Simulation summary

zincblende BAs, arsenic–beryllium defect pair (AsB–BeB), global-minimum configuration found for each charge state by r2SCAN (remark: not checked against measurements) => lowest eigenvalue of the elastic dipole tensor in charge state +1, with the Fermi level at the VBM (positive for lattice expansion) 18.5 eV, intermediate principal value of the elastic dipole tensor (positive = expansive) for charge state +1, Fermi level at the VBM 19.9 eV, maximum principal elastic dipole, charge +1, E_F − E_VBM = 0 (positive for expansion) 20.3 eV
zircon-type HfSiO₄, nitrogen–vacancy defect pair (NO–VO), global-minimum configuration found for each charge state by r2SCAN (remark: not checked against measurements) => lowest eigenvalue of the elastic dipole tensor in charge state -1, with the Fermi level at the VBM (positive for lattice expansion) -3.5 eV, intermediate principal value of the elastic dipole tensor (positive = expansive) for charge state -1, Fermi level at the VBM 0.2 eV, maximum principal elastic dipole, charge -1, E_F − E_VBM = 0 (positive for expansion) 0.5 eV
4H-SiC in P63mc, S on C's site next to a vacancy of C, in its lowest form at each charge by HSE06 (remark: not checked against measurements) => lowest eigenvalue of the elastic dipole tensor in charge state +1, with the Fermi level at the VBM (positive for lattice expansion) -5.9 eV, intermediate principal value of the elastic dipole tensor (positive = expansive) for charge state +1, Fermi level at the VBM 14.8 eV, maximum principal elastic dipole, charge +1, E_F − E_VBM = 0 (positive for expansion) 22.6 eV
sapphire (Al₂O₃), germanium–vacancy defect pair (GeAl–VAl), global-minimum configuration found for each charge state by DD-r2SCAN (remark: not checked against measurements) => lowest eigenvalue of the elastic dipole tensor in charge state -2, with the Fermi level at the VBM (positive for lattice expansion) 1.5 eV, intermediate principal value of the elastic dipole tensor (positive = expansive) for charge state -2, Fermi level at the VBM 11.5 eV, maximum principal elastic dipole, charge -2, E_F − E_VBM = 0 (positive for expansion) 11.5 eV
wurtzite BeO, fluorine–vacancy defect pair (FO–VBe), global-minimum configuration found for each charge state by DD-r2SCAN (remark: not checked against measurements) => lowest eigenvalue of the elastic dipole tensor in charge state 0 (positive for lattice expansion) 2.1 eV, middle principal value of the elastic dipole tensor P_ij at q = 0 (positive = expands the crystal) 5.1 eV, P_1 in the 0 charge state (elastic dipole principal values ordered P_1 ≥ P_2 ≥ P_3, positive for dilatation of the crystal) 5.8 eV
bixbyite In₂O₃ in Ia-3, No. 206, zirconium–oxygen defect pair (Zr_In–Oᵢ), global-minimum configuration found for each charge state by HSE06 (remark: the pair may not be bound; the supercell may bias an open shell's anisotropy; not checked against measurements) => lowest eigenvalue of the elastic dipole tensor in charge state +2, with the Fermi level at the VBM (positive for lattice expansion) 8.7 eV, intermediate principal value of the elastic dipole tensor (positive = expansive) for charge state +2, Fermi level at the VBM 9.7 eV, maximum principal elastic dipole, charge +2, E_F − E_VBM = 0 (positive for expansion) 14.7 eV
Ni, niobium-vacancy complex (NbNi–VNi), lowest-energy state along the hop path by PBEsol (remark: the same calculation in RPBE missed its lab check) => minimum principal component of the elastic dipole tensor (positive = expansive) -0.2 eV, second-largest principal component of the elastic dipole tensor (positive if the defect expands the lattice) 3.6 eV, largest eigenvalue of the defect force-dipole tensor (positive when the defect expands the lattice) 4.6 eV
aluminum nitride (AlN), magnesium–sulfur defect pair (MgAl–SN), global-minimum configuration found for each charge state by DD-r2SCAN (remark: not checked against measurements) => lowest eigenvalue of the elastic dipole tensor in charge state +1, with the Fermi level at the VBM (positive for lattice expansion) 19.4 eV, intermediate principal value of the elastic dipole tensor (positive = expansive) for charge state +1, Fermi level at the VBM 22.9 eV, maximum principal elastic dipole, charge +1, E_F − E_VBM = 0 (positive for expansion) 24.7 eV
cubic Y₂O₃, aluminum–oxygen defect pair (Al_Y–Oᵢ), global-minimum configuration found for each charge state by r2SCAN (remark: not checked against measurements) => lowest eigenvalue of the elastic dipole tensor in charge state -2, with the Fermi level at the VBM (positive for lattice expansion) 0.3 eV, intermediate principal value of the elastic dipole tensor (positive = expansive) for charge state -2, Fermi level at the VBM 2.2 eV, maximum principal elastic dipole, charge -2, E_F − E_VBM = 0 (positive for expansion) 15.2 eV
Ge, gallium–lithium defect pair (Ga_Ge–Liᵢ), global-minimum configuration found for each charge state by r2SCAN => lowest eigenvalue of the elastic dipole tensor in charge state 0 (positive for lattice expansion) 3.1 eV, middle principal value of the elastic dipole tensor P_ij at q = 0 (positive = expands the crystal) 3.1 eV, P_1 in the 0 charge state (elastic dipole principal values ordered P_1 ≥ P_2 ≥ P_3, positive for dilatation of the crystal) 3.7 eV
rhombohedral LaAlO3 in R-3c, interstitial Ge, in the lowest form on its migration path by r2SCAN (remark: rough, as the host's stress is far from linear; depends on the cell's size; a rival form or path lies close; not checked against measurements) => lowest eigenvalue of the elastic dipole tensor in charge state 0 (positive for lattice expansion) 28.6 eV, middle principal value of the elastic dipole tensor P_ij at q = 0 (positive = expands the crystal) 31.8 eV, P_1 in the 0 charge state (elastic dipole principal values ordered P_1 ≥ P_2 ≥ P_3, positive for dilatation of the crystal) 40.3 eV
BN in F-43m, No. 216, silicon–silicon defect pair (SiB–SiB), global-minimum configuration found for each charge state by DD-r2SCAN (remark: the pair may not be bound; not checked against measurements) => lowest eigenvalue of the elastic dipole tensor in charge state +2, with the Fermi level at the VBM (positive for lattice expansion) 35.1 eV, intermediate principal value of the elastic dipole tensor (positive = expansive) for charge state +2, Fermi level at the VBM 35.5 eV, maximum principal elastic dipole, charge +2, E_F − E_VBM = 0 (positive for expansion) 35.6 eV
bixbyite Sc₂O₃, fluorine–zirconium defect pair (FO–ZrSc), global-minimum configuration found for each charge state by DD-r2SCAN (remark: the supercell may bias an open shell's anisotropy; not checked against measurements) => lowest eigenvalue of the elastic dipole tensor in charge state -1, with the Fermi level at the VBM (positive for lattice expansion) 10.1 eV, intermediate principal value of the elastic dipole tensor (positive = expansive) for charge state -1, Fermi level at the VBM 11.0 eV, maximum principal elastic dipole, charge -1, E_F − E_VBM = 0 (positive for expansion) 13.2 eV
baddeleyite (ZrO₂), aluminum–nitrogen defect pair (AlZr–NO), global-minimum configuration found for each charge state by DD-r2SCAN (remark: not checked against measurements) => lowest eigenvalue of the elastic dipole tensor in charge state +2, with the Fermi level at the VBM (positive for lattice expansion) -8.2 eV, intermediate principal value of the elastic dipole tensor (positive = expansive) for charge state +2, Fermi level at the VBM -0.4 eV, maximum principal elastic dipole, charge +2, E_F − E_VBM = 0 (positive for expansion) 2.1 eV
sinoite (Si₂N₂O), aluminum–hydrogen defect pair (Al_Si–Hᵢ), global-minimum configuration found for each charge state by r2SCAN (remark: not checked against measurements) => lowest eigenvalue of the elastic dipole tensor in charge state 0 (positive for lattice expansion) 1.1 eV, middle principal value of the elastic dipole tensor P_ij at q = 0 (positive = expands the crystal) 4.2 eV, P_1 in the 0 charge state (elastic dipole principal values ordered P_1 ≥ P_2 ≥ P_3, positive for dilatation of the crystal) 5.9 eV
gallium arsenide (GaAs), copper–nitrogen defect pair (CuGa–NAs), global-minimum configuration found for each charge state by DD-r2SCAN (remark: the spin is unsure) => lowest eigenvalue of the elastic dipole tensor in charge state 0 (positive for lattice expansion) -18.6 eV, middle principal value of the elastic dipole tensor P_ij at q = 0 (positive = expands the crystal) -18.6 eV, P_1 in the 0 charge state (elastic dipole principal values ordered P_1 ≥ P_2 ≥ P_3, positive for dilatation of the crystal) -9.6 eV
gallium nitride (GaN), cadmium–germanium defect pair (CdGa–GeGa), global-minimum configuration found for each charge state by HSEsol (remark: not checked against measurements) => lowest eigenvalue of the elastic dipole tensor in charge state +1, with the Fermi level at the VBM (positive for lattice expansion) 6.4 eV, intermediate principal value of the elastic dipole tensor (positive = expansive) for charge state +1, Fermi level at the VBM 8.8 eV, maximum principal elastic dipole, charge +1, E_F − E_VBM = 0 (positive for expansion) 12.5 eV
alpha-quartz SiO2 in P3221, C on Si's site next to interstitial Li, in its lowest form at each charge by HSE06 (remark: not checked against measurements) => lowest eigenvalue of the elastic dipole tensor in charge state +1, with the Fermi level at the VBM (positive for lattice expansion) -10.1 eV, intermediate principal value of the elastic dipole tensor (positive = expansive) for charge state +1, Fermi level at the VBM -6.4 eV, maximum principal elastic dipole, charge +1, E_F − E_VBM = 0 (positive for expansion) -2.9 eV
monoclinic HfO₂, nitrogen–nitrogen defect pair (NO–NO), global-minimum configuration found for each charge state by r2SCAN (remark: the supercell may bias an open shell's anisotropy; not checked against measurements) => lowest eigenvalue of the elastic dipole tensor in charge state +3, with the Fermi level at the VBM (positive for lattice expansion) 0.4 eV, intermediate principal value of the elastic dipole tensor (positive = expansive) for charge state +3, Fermi level at the VBM 8.0 eV, maximum principal elastic dipole, charge +3, E_F − E_VBM = 0 (positive for expansion) 8.8 eV
calcium fluoride (CaF₂) in Fm-3m, No. 225, interstitial beryllium (Beᵢ), lowest-energy state along the hop path by HSE06 (remark: a rival form or path lies close; not checked against measurements) => lowest eigenvalue of the elastic dipole tensor in charge state +2, with the Fermi level at the VBM (positive for lattice expansion) 9.7 eV, intermediate principal value of the elastic dipole tensor (positive = expansive) for charge state +2, Fermi level at the VBM 13.6 eV, maximum principal elastic dipole, charge +2, E_F − E_VBM = 0 (positive for expansion) 13.6 eV
hexagonal La2O3 in P-3m1, Ge on La's site next to interstitial O, in its lowest form at each charge by r2SCAN (remark: the supercell may bias an open shell's anisotropy; not checked against measurements) => lowest eigenvalue of the elastic dipole tensor in charge state +2, with the Fermi level at the VBM (positive for lattice expansion) -7.0 eV, intermediate principal value of the elastic dipole tensor (positive = expansive) for charge state +2, Fermi level at the VBM -0.9 eV, maximum principal elastic dipole, charge +2, E_F − E_VBM = 0 (positive for expansion) 12.2 eV
zinc oxide (ZnO), interstitial gold (Auᵢ), lowest-energy state along the hop path by r2SCAN (remark: a rival form or path lies close; not checked against measurements) => lowest eigenvalue of the elastic dipole tensor in charge state +1, with the Fermi level at the VBM (positive for lattice expansion) 19.0 eV, intermediate principal value of the elastic dipole tensor (positive = expansive) for charge state +1, Fermi level at the VBM 19.2 eV, maximum principal elastic dipole, charge +1, E_F − E_VBM = 0 (positive for expansion) 24.4 eV
β-Si₃N₄, germanium–vacancy defect pair (GeSi–VN), global-minimum configuration found for each charge state by r2SCAN (remark: the supercell may bias an open shell's anisotropy; not checked against measurements) => lowest eigenvalue of the elastic dipole tensor in charge state 0 (positive for lattice expansion) -5.7 eV, middle principal value of the elastic dipole tensor P_ij at q = 0 (positive = expands the crystal) 2.0 eV, P_1 in the 0 charge state (elastic dipole principal values ordered P_1 ≥ P_2 ≥ P_3, positive for dilatation of the crystal) 10.2 eV
CuAu-type GaInAs₂, sulfur–vacancy defect pair (SAs–VGa), ordered alloy, lowest-energy configuration for each charge state by DD-r2SCAN (remark: not checked against measurements) => lowest eigenvalue of the elastic dipole tensor in charge state -1, with the Fermi level at the VBM (positive for lattice expansion) -9.4 eV, intermediate principal value of the elastic dipole tensor (positive = expansive) for charge state -1, Fermi level at the VBM -5.8 eV, maximum principal elastic dipole, charge -1, E_F − E_VBM = 0 (positive for expansion) -1.8 eV
zincblende ZnS, aluminum–aluminum defect pair (AlZn–AlZn), global-minimum configuration found for each charge state by HSE06 (remark: the pair may not be bound; not checked against measurements) => lowest eigenvalue of the elastic dipole tensor in charge state +2, with the Fermi level at the VBM (positive for lattice expansion) 2.7 eV, intermediate principal value of the elastic dipole tensor (positive = expansive) for charge state +2, Fermi level at the VBM 2.9 eV, maximum principal elastic dipole, charge +2, E_F − E_VBM = 0 (positive for expansion) 3.0 eV
HfZrO4 in Pc, Ga on Hf's site next to Si on Hf's site, an ordered alloy, in its lowest form at each charge by DD-r2SCAN (remark: not checked against measurements) => lowest eigenvalue of the elastic dipole tensor in charge state -1, with the Fermi level at the VBM (positive for lattice expansion) -9.3 eV, intermediate principal value of the elastic dipole tensor (positive = expansive) for charge state -1, Fermi level at the VBM 8.2 eV, maximum principal elastic dipole, charge -1, E_F − E_VBM = 0 (positive for expansion) 13.4 eV
zinc-blende InP in F-43m, As on P's site next to a vacancy of P, in the lowest form on its migration path by HSE06 (remark: a rival form or path lies close; the same calculation in r2SCAN missed its lab check) => lowest eigenvalue of the elastic dipole tensor in charge state -1, with the Fermi level at the VBM (positive for lattice expansion) -12.4 eV, intermediate principal value of the elastic dipole tensor (positive = expansive) for charge state -1, Fermi level at the VBM -12.4 eV, maximum principal elastic dipole, charge -1, E_F − E_VBM = 0 (positive for expansion) -0.7 eV
C in Fd-3m, Mo on C's site, in its lowest form at each charge by DD-r2SCAN => lowest eigenvalue of the elastic dipole tensor in charge state +1, with the Fermi level at the VBM (positive for lattice expansion) 36.8 eV, intermediate principal value of the elastic dipole tensor (positive = expansive) for charge state +1, Fermi level at the VBM 36.8 eV, maximum principal elastic dipole, charge +1, E_F − E_VBM = 0 (positive for expansion) 50.8 eV
Si, tellurium–chlorine defect pair (Te_Si–Clᵢ), global-minimum configuration found for each charge state by HSE06 => lowest eigenvalue of the elastic dipole tensor in charge state +1, with the Fermi level at the VBM (positive for lattice expansion) 10.4 eV, intermediate principal value of the elastic dipole tensor (positive = expansive) for charge state +1, Fermi level at the VBM 13.0 eV, maximum principal elastic dipole, charge +1, E_F − E_VBM = 0 (positive for expansion) 33.5 eV